Simulation summary

* TiTcSi (P-62m), (10-10) surface: LDA work function 4.56 eV
* U₃Zr₆C₇N₂ (P3̄1m): r2SCAN E_f -1.00 eV atom⁻¹
* Sc₂Ni₂In (Immm): r2SCAN shear modulus 39 GPa, elastic modulus 103 GPa
* Sr₅O₂(AsO₃)(AsO₄) (P2₁): HSEsol volume 16.6 Å3/atom
* Sc₂Re₃Os (P6₃/mmc): r2SCAN K_0 242 GPa
* CaBiZnVO6 (P21/m): r2SCAN crystal density 5.25 g/cm^3, formation energy ΔE_cp relative to the most competing phases 41 meV atom⁻¹, energy of cohesion 5.06 eV atom⁻¹
* SmIr₂Si₂ (001) (I4/mmm), differently terminated: r2SCAN surface energy per unit area 1.73 J/m^2
* Cs3ZrNbAs4 (P212121): r2SCAN shear modulus 7 GPa, elastic modulus 18 GPa
* HfZr4Ge3 (I4/mcm), (110) surface: r2SCAN surface energy per unit area 1.83 J/m^2
* AcNi₂As₂ (P2₁/m): r2SCAN volume 18.5 Å3/atom
* MgIr₂Al (Fm3̄m): r2SCAN volume 13.9 Å3/atom
* NiCu12Ga3 (Im-3m): r2SCAN E_f -0.06 eV atom⁻¹